DFT results

perovskite bismuth indate [Pna2₁], +1% biaxial strain in the (010) plane
functional: DFT (PBEsol)
remark: without LO-TO splitting
top zone-centre optical mode: 563 cm-1

Zn4SSeTe2 [I-42m]
functional: Stillinger-Weber (force field)
remark: without LO-TO splitting
top zone-centre optical mode: 410 cm-1

InN₃Sc₂ [P2/m]
functional: PET-OMAD-S (machine-learned potential)
remark: without LO-TO splitting
top zone-centre optical mode: 619 cm-1

La4Se3O4 [Amm2]
functional: DFT (r2SCAN)
remark: without LO-TO splitting
top zone-centre optical mode: 471 cm-1

Al₂AsO₈P [Cmmm]
functional: DFT (PBEsol)
remark: without LO-TO splitting
top zone-centre optical mode: 864 cm-1

As₆In₇N [R3]
functional: DFT (PBEsol)
remark: without LO-TO splitting
top zone-centre optical mode: 457 cm-1

CsF₄O₂OsRb [Cm], +3% biaxial strain in the (001) plane
functional: DFT (PBEsol)
remark: without LO-TO splitting
top zone-centre optical mode: 928 cm-1

HfOSc₂Ta [P4/mmm]
functional: DFT (PBEsol)
remark: without LO-TO splitting
top zone-centre optical mode: 478 cm-1

CaIn₂Te₄ [Cccm]
functional: PET-OMAD-S (machine-learned potential)
remark: without LO-TO splitting
top zone-centre optical mode: 193 cm-1

Ag₃Na₃Sb₂ [R3̄m], +1% uniaxial strain along [0001]
functional: MACE-MPA-0 (machine-learned potential)
remark: without LO-TO splitting
top zone-centre optical mode: 194 cm-1

InIr₂Y₂ [Immm], +3% biaxial strain in the (100) plane
functional: DFT (r2SCAN)
remark: without LO-TO splitting
top zone-centre optical mode: 183 cm-1

Hg₄Se₂Te₃Zn [Imm2]
functional: PET-OMAD-S (machine-learned potential)
remark: without LO-TO splitting
top zone-centre optical mode: 183 cm-1

Pb4ZnS3Se2 [R3m], on the lattice of Pb4CdS3Se2
functional: MACE-MPA-0 (machine-learned potential)
remark: without LO-TO splitting
top zone-centre optical mode: 246 cm-1

Al₂InP₃ [P3m1], at 3 GPa
functional: DFT (PBEsol)
remark: without LO-TO splitting
top zone-centre optical mode: 455 cm-1

BaO₄Sr₃ [Pm3̄m], +1% biaxial strain in the (001) plane
functional: hybrid DFT (HSE06)
remark: without LO-TO splitting
top zone-centre optical mode: 309 cm-1

BaInOSr₂ [P4/mmm]
functional: hybrid DFT (HSE06)
remark: without LO-TO splitting
top zone-centre optical mode: 203 cm-1